We ran HSE06 on r2SCAN+rVV10 geometries on a Pca2_1 HfO2 (100) slab in vacuum (6 cation layers) (polar axis along c, 2 O replaced by NH on each surface per 25 Å² cell) (remark: not checked against measurements; the bare film is only metastable; sensitive to the arrangement of H) and found that its change in ionization potential relative to the bare film (from the bulk VBM, averaged over both surfaces) is -2.23 eV. We ran HSE06 on r2SCAN+rVV10 geometries on a Pca2_1 Hf0.5Zr0.5O2 (101) slab in vacuum (8 cation layers) (polarization along c, alternating Hf and Zr planes, 1 × (O²⁻ added at +P, O²⁻ taken off at −P) per 37 Å² cell) (remark: not checked against measurements; the bare film is only metastable; it may have no barrier to the lower form; only metastable) and found that its change in ionization potential relative to the bare film (from the bulk VBM, averaged over both surfaces) is -0.39 eV. When a free-standing (11-20) film of 8 cation layers cut from hexagonal (P-3m1) La2O3 (indices for (a, b, c) = (3.9, 3.9, 6.1) Å, 4 H2O(ads) per 41 Å² on each side) is calculated with one-shot HSE06 on r2SCAN+rVV10 orbitals and geometries (remark: not checked against measurements; some molecules are loosely bound and turn easily; sensitive to the arrangement of H), the change in ionization potential relative to the bare film (from the bulk VBM, averaged over both surfaces) is 1.16 eV.